r2SCAN+rVV10 run on methylated amorphous SiO2 as a model for SiOCH, with 2.8 Si–CH3 nm⁻² and 1.4 OH nm⁻², reaction BuNH2 → C4H10N* + H* (by N-H scission, opening one of the surface's Si-O bonds; BuNH2 = butylamine), 1.45 nm² supercell (remark: one patch of a glass that a learned potential made; the slab may have a lower form) finished: q_Bader of the reacting O atom at the transition state = -1.57 e, q_Bader of the reacting Si atom at the transition state = 3.19 e, q_Bader of the reacting N atom at the transition state = -1.34 e, q_Bader of the reacting H atom at the transition state = 0.50 e
r2SCAN-D4/SMD//B3LYP-D4 run on hydrolytic cleavage of the gallium–arsenic bond of the GaAs model compound Ga(OH)2(H2O)-AsH2 by H2O in an aqueous medium, neat H₂O, hydrolytic route, 6 added explicit H₂O (remark: this method missed its lab check; the change with temperature is unreliable; the metal has fewer neighbors than in many solids, so may react far more easily than its film; the metal may hold too few waters; ωB97M-V's barriers on metals are below measured ones) finished: log10 of the pseudo-first-order Eyring rate constant per bond in s⁻¹ at 80 °C in pure water = 2.8, log10 of the pseudo-first-order Eyring rate constant per bond in s⁻¹ at 160 °C in pure water = 3.8